Simulation summary

A tin substitutional on cobalt (SnCo) in Mg2CrCo3S8 (R-3m) (substituted fraction x = 1/6) was studied in HSE06 (remark: not the ground state; doubtful: it includes the strain energy of another functional's geometry), where its energy of substitution equals 0.71 eV.
A lithium substitutional on lead (LiPb) (site 3 of 4) in Pb8S6SeTe (P2/m) (substituted fraction x = 1/16) was studied in r2SCAN+rVV10, where its energy of substitution equals -0.43 eV.